First-principles data

At the DD-r²SCANH+SOC level, Ga2Se2Te in I41md shows a calculated widest gap near the Fermi level of 2.803 eV and a calculated gap between filled and empty levels of 2.803 eV.
At the GAM level, Ga$_3$PdMg$_2$ (10-10) in P6$_3$/mmc (13.6 Å slab) (remark: doubtful: it includes the strain energy of another functional's geometry) shows a surface energy of 0.63 J/m2.
At the B3PW91 level, the neutral point defect $\mathrm{V_{Mg}}$ in MgBaPF in P4/nmm (64-site supercell) shows a calculated widest gap near the Fermi level of 2.001 eV, a net spin moment of the cell of 2 μB and a largest spin moment on one atom of 0.159 μB.
At the r2SCAN level, the neutral point defect $\mathrm{V_{Rb}}$ in TaCuRb$_2$S$_4$ in Fddd (32-atom supercell, elemental reference states) shows a defect formation energy of 3.69 eV.
According to HSE06, the neutral point defect $\mathrm{V_{Cu}}$ (site 2 of 3) in ZnCu$_4$Ca$_2$Ge$_3$ in P-4m2 (30-site supercell) has a density of states within about 0.4 eV of the Fermi level of 0.338 states/eV per atom.
According to LDA, Al$_2$InBAs$_4$ (11-20) in R3m (7.9 Å slab) has an ionization energy of 5.08 eV.
At the HSE06+D3 level, tetragonal ZrOS in P4/nmm shows a calculated band gap of 1.58 eV.
According to HSE06, the (010) surface of Nb3WMo2 in Cm (6.4 Å film) has a calculated band gap of 0.00 eV.
According to PET-OMat-S (machine-learned potential), Sn$_2$CdPbTe$_4$ in C2/m has an energy of formation of -0.32 eV/atom.
According to PBEsol, a film, in (101) orientation, of Al$_4$Rh$_5$Zr (approximately 9 Å thick, indexed in the ordered unit cell, with In on the outermost Al sites) has a density of states within about 0.2 eV of the Fermi level of 0.485 states/eV per atom.
According to r2SCAN, Co$_2$NiSe$_4$ (0 1 0) in C2/m (8.9 Å slab) (remark: doubtful: it includes the strain energy of another functional's geometry) has a surface energy of 0.75 J/m2.
At the r2SCAN level, CuGaS2 in Fdd2 (remark: doubtful: two programs disagree under PBEsol) shows a mean distance from Ga to its 4 nearest neighbours of 2.294 Å.
According to PBEsol, the neutral point defect $\mathrm{Cm_{Pt}}$ in CmPt$_2$ in Fd-3m (24-site supercell) has a mean outward shift of the defect site's first shell of neighbours of 0.015 Å and a largest shift of a host atom of 0.141 Å.
At the r2SCAN level, Rh$_3$IrCa$_2$ in R-3m shows a lattice constant a of 5.347 Å and a lattice constant c of 12.87 Å.
According to HSE06+D3(BJ), the neutral point defect $\mathrm{V_{Te}}$ (site 5 of 5) in Zr$_3$SeTe$_5$ in P3m1 (36-site supercell) has a density of states within about 0.4 eV of the Fermi level of 0.290 states/eV per atom.
According to PBEsol+D3(BJ), the point defect $\mathrm{Bi_{Sr}}$ in SrLiP in P-6m2 (substitution level 1/8) (remark: doubtful: it includes the strain energy of another functional's geometry) has a substitution energy of 2.37 eV.
At the r2SCAN level, the (010) surface of SrCa5Se6 in C2/m (18.9 Å film) shows an ionization energy of 4.61 eV.
According to r2SCAN, the point defect $\mathrm{Ce_{Nb}}$ (12-fold site) in Nb$_5$Se$_4$ in I4/m (substitution level 1/15) has a density of states within about 0.4 eV of the Fermi level of 0.598 states/eV per atom.
According to r2SCAN, a (010) film of IrRhAl4 (about 7 Å thick (on the ordered crystal's own axes), with Co for the outermost Al) (remark: doubtful) has a spin polarisation near the Fermi level of -21.99 %.
According to PBEsol+DMFT, vanadium on the chromium site in Ti₂CrIr in Fm-3m (V doping level: 25%) has a largest lasting moment of a d shell in the paramagnet of 1.553 μB and a largest instantaneous moment of a d shell of 2.360 μB.
According to r2SCAN, Bi$_4$Cd$_3$SrK$_4$ in I-42m (remark: doubtful) has a hole mass (harmonic mean over directions) of 0.153 m_e.
According to PBEsol, ZnCuScMg (1 1 0) in F-43m (9.0 Å slab) has a surface energy of 1.33 J/m2.
At the PBEsol level, SnNiSb$_2$ (11-20) in P3m1 (6.1 Å slab) shows a mean distance to the nearest neighbour of 2.566 Å, a distance between the film's outermost nuclei of 4.971 Å and a shortest distance between two atoms of 2.397 Å.
At the HSE06 level, Co$_9$MoTa$_2$ (0001) in P-3m1 (6.2 Å slab) shows a calculated band gap of 0.00 eV.
According to PBEsol, NbTaTi$_4$Cr$_2$N$_8$ in C2/m has an energy of formation of -1.39 eV/atom.
At the HSE06 level, MnGeS$_4$ in C2/m shows a net moment of 0.50 μB/atom.
At the BEEF-vdW level, the neutral point defect $\mathrm{Cu_{Mg}}$ in Cu$_2$La$_2$Mg in P4/mbm (30-site supercell) shows a density of states within about 0.4 eV of the Fermi level of 0.956 states/eV per atom.
At the HSE06 level, InTi$_2$N (11-20) in R3m (6.1 Å slab) shows a calculated band gap of 0.00 eV. As measured, bulk InTi2N (Cr2AlC type, P63/mmc) has a band gap of 0 eV (a metal, no gap).
At the r2SCAN level, Zr2VFe3 in P63/mmc (remark: doubtful) shows a volume of 15.4 Å³/atom.
At the PBEsol+SOC level, a film, in (0001) orientation, of PdCo (parent-cubic {111} orientation, thickness of about 8 Å, with replacement of the outermost palladium by platinum) shows a calculated band gap of 0.00 eV.
At the HSE06 level, Zn substituting for Si in FeSi in Pm-3m (1 in 16) (remark: doubtful: it includes the strain energy of another functional's geometry) shows a substitution energy of 0.73 eV.
According to r²SCAN+rVV10, Sn$_2$AgLa$_8$ (0 1 0) in C2/m (8.0 Å slab) has a work function of 3.11 eV.